Computed values

tetragonal intermetallic TaNbCu3Al3 in No. 99 was studied in PET-OMAD-S (machine-learned potential), where its bulk modulus equals 137 GPa.
Within DFT (PBEsol), tetragonal intermetallic MgAuZn2 in No. 123 is found to have a bulk modulus of 93 GPa.
orthorhombic Al3InAsBi3 in No. 25 was studied in SevenNet-l3i5 (machine-learned potential), where its bulk modulus equals 40 GPa.
InAl2As3 in Imm2 was studied in DFT (PBEsol), where its bulk modulus equals 67 GPa.
tetragonal intermetallic Ni2PtCo in No. 123 was studied in HSE06 hybrid DFT (remark: doubtful: the cell isn't fully relaxed), where its bulk modulus equals 175 GPa.
Within MACE-MPA-0 (machine-learned potential), VCu2Zn in P4/mmm is found to have a bulk modulus of 132 GPa.
cubic ordered Hf0.75Ti0.25RhSb in No. 215 was studied in DFT (PBEsol), where its bulk modulus equals 156 GPa.
trigonal zirconium tin oxide (ZrSn2O6) in No. 162 was studied in HSE06 hybrid DFT, where its bulk modulus equals 207 GPa.
Within MACE-MPA-0+D3(BJ) (machine-learned potential), rhombohedral cadmium magnesium sulfide (Cd2Mg5S7) in No. 160 is found to have a bulk modulus of 59 GPa.
monoclinic Ag2CaSiSe2S2 in No. 5 was studied in DFT (PBEsol), where its bulk modulus equals 44 GPa.
Within MACE-MPA-0+D3(BJ) (machine-learned potential), ZrRhBi in F-43m is found to have a bulk modulus of 149 GPa.
hexagonal zirconium tungsten carbide (ZrW2C) in No. 194 was studied in PET-OMat-S (machine-learned potential), where its bulk modulus equals 197 GPa.
Within PET-OMat-S (machine-learned potential), Ba4ZnCd in Cmmm is found to have a bulk modulus of 14 GPa.
orthorhombic Al2InNSb2 in No. 44 was studied in PET-MAD-S 1.6 (machine-learned potential), where its bulk modulus equals 66 GPa.
Within DFT (PBEsol), monoclinic sodium indium gallium bromide (NaIn2GaBr4) in No. 10 is found to have a bulk modulus of 22 GPa.
Within rVV10, monoclinic Hf3S4Se2 in No. 8 is found to have a bulk modulus of 38 GPa.
orthorhombic Si5C3Ge2 in No. 44 was studied in r2SCAN meta-GGA (remark: doubtful: it relaxed to a cell whose proportions differ from the given one's by over 8%), where its bulk modulus equals 134 GPa.
orthorhombic intermetallic V5Zn in No. 65 was studied in PET-OMAD-S (machine-learned potential), where its bulk modulus equals 160 GPa.
Within SevenNet-l3i5 (machine-learned potential), orthorhombic Pd3Co2MnTi3Zr3 in No. 35 is found to have a bulk modulus of 141 GPa.
Within PET-MAD-S 1.6 (machine-learned potential), trigonal potassium magnesium bismuth chloride (KMgBiCl6) in No. 149 is found to have a bulk modulus of 17 GPa.
cubic intermetallic HfAgZn2 in No. 225 was studied in HSE06 hybrid DFT, where its bulk modulus equals 106 GPa.
tetragonal ordered Sc3Pd2Al0.5In0.5 in No. 139 was studied in PET-OMat-S (machine-learned potential), where its bulk modulus equals 92 GPa.
monoclinic zirconium vanadium sulfide (ZrVS4) in No. 8 was studied in rVV10, where its bulk modulus equals 48 GPa.
monoclinic NaK5O2S in No. 8 was studied in DFT (PBEsol), where its bulk modulus equals 16 GPa.
Within HSE06 hybrid DFT, tetragonal intermetallic FeRhAl2 in No. 123 is found to have a bulk modulus of 190 GPa.
rhombohedral magnesium indium titanium oxide (MgIn2TiO6) in No. 146 was studied in MACE-MPA-0 (machine-learned potential), where its bulk modulus equals 146 GPa.
Within MACE-MPA-0 (machine-learned potential), tetragonal Cu2Ni4FeMnN2 in No. 139 (remark: not the ground state) is found to have a bulk modulus of 173 GPa.
Within HSE06 hybrid DFT, tetragonal iron tin silicide (FeSnSi) in No. 139 (remark: doubtful) is found to have a bulk modulus of 91 GPa.
Within PET-OMAD-S (machine-learned potential), monoclinic strontium selenide (SrSe3) in No. 7 is found to have a bulk modulus of 30 GPa.
Within PET-OMat-S (machine-learned potential), orthorhombic intermetallic Ta2IrCo5 in No. 38 is found to have a bulk modulus of 240 GPa.
Within DFT (PBEsol), LiCu2VS4 in P-42m is found to have a bulk modulus of 29 GPa.
Within PET-MAD-S 1.6 (machine-learned potential), tetragonal TaGeP in No. 129 is found to have a bulk modulus of 148 GPa.